C15H15NO3 (P21)
functional: r²SCAN
r2SCAN gap without the coupling: 3.97 eV